DFT (r2SCAN) run on tetragonal CoGa5Ho in P4/mmm, No. 123 finished: energy of formation = -0.5 eV/atom
DFT (r2SCAN) run on monoclinic Al3Ga4Ge3N13Zn3 in P21, No. 4 finished: energy of formation = -0.7 eV/atom
r²SCAN+rVV10 run on monoclinic AsGe5Nb3 in C2, No. 5 finished: energy of formation = -0.4 eV/atom
r²SCAN+rVV10 run on magnesium metagermanate ilmenite finished: energy of formation = -2.4 eV/atom; vs experiment: MgGeO3 (phase not stated): formation enthalpy -1208.3 kJ/mol (298 K)
r²SCAN+rVV10 run on VCoGa2 in Fm-3m finished: energy of formation = -0.2 eV/atom
DFT (r2SCAN) run on SrEr3Ir7Si7 in P4/nmm finished: energy of formation = -1.1 eV/atom
DFT (r2SCAN) run on monoclinic N3PbSr4Ta in P21, No. 4 finished: energy of formation = -1.1 eV/atom
r²SCAN+rVV10 run on cubic O3PbRa in Pm-3m, No. 221 finished: energy of formation = -1.9 eV/atom
DFT (r2SCAN) run on rhombohedral mercury titanate in R-3, No. 148 finished: energy of formation = -2.1 eV/atom
hybrid DFT (HSE06) run on orthorhombic O5RbTaTi in Pnma, No. 62 finished: energy of formation = -2.9 eV/atom
DFT (r2SCAN) run on cubic C8Hf7Ta in Fm-3m, No. 225 finished: energy of formation = -1.1 eV/atom
r²SCAN+rVV10 run on orthorhombic As2S7 in Imm2, No. 44 finished: energy of formation = 0.0 eV/atom
r²SCAN+rVV10 run on monoclinic La2MgN4Si in P21/m, No. 11 finished: energy of formation = -1.5 eV/atom
DFT (PBEsol) run on TaMo2C3 in P63/mmc finished: energy of formation = -0.2 eV/atom
r²SCAN+rVV10 run on monoclinic FeK6S12Sb5 in C2, No. 5 finished: energy of formation = -0.9 eV/atom
r²SCAN+rVV10 run on triclinic MnN70OW4 in P1, No. 1 finished: energy of formation = 0.5 eV/atom
DFT (r2SCAN) run on h-ZrRuP in P-62m finished: energy of formation = -1.2 eV/atom
DFT (r2SCAN) run on Ni43Au14BeSi in P3 finished: energy of formation = 0.0 eV/atom
DFT (r2SCAN) run on rhombohedral C2O3Zr4 in R-3m, No. 166 finished: energy of formation = -2.2 eV/atom
hybrid DFT (HSE06) run on monoclinic Ba4O7 in C2/m, No. 12 finished: energy of formation = -2.0 eV/atom
r²SCAN+U run on triclinic Mg4O48P16TiV3 in P-1, No. 2 finished: energy of formation = -2.6 eV/atom
r²SCAN+rVV10 run on 2H-molybdenum diselenide in P63/mmc, No. 194 finished: energy of formation = -0.7 eV/atom; vs experiment: formation enthalpy -234.4 kJ/mol (298 K, fluorine combustion calorimetry)
DFT (r2SCAN) run on Ga5(As4O13)(AsO4)3 in P3 finished: energy of formation = -1.5 eV/atom
DFT (r2SCAN) run on tetragonal Ba2N6Ta2Th in I4/mmm, No. 139 finished: energy of formation = -1.6 eV/atom
r²SCAN+rVV10 run on hexagonal As3FrTh2 in P-6m2, No. 187 finished: energy of formation = -1.2 eV/atom
r²SCAN+rVV10 run on cubic Ga4P12Si7Te4 in P-43n, No. 218 finished: energy of formation = 0.0 eV/atom
DFT (r2SCAN) run on rhombohedral Al7Co5Cu3Si in R3m, No. 160 finished: energy of formation = -0.4 eV/atom
DFT (r2SCAN) run on orthorhombic La3Ni6Zn5 in Immm, No. 71 finished: energy of formation = -0.3 eV/atom
DFT (r2SCAN) run on Pd5Pb in P6/mmm finished: energy of formation = 0.0 eV/atom
r²SCAN+rVV10 run on orthorhombic ClF2In in Imma, No. 74 finished: energy of formation = -2.3 eV/atom
r²SCAN+rVV10 run on tetragonal AgKLiS4Sb in I-4, No. 82 finished: energy of formation = -0.8 eV/atom
hybrid DFT (HSE06) run on orthorhombic BiGaO4 in Cmmm, No. 65 finished: energy of formation = -1.2 eV/atom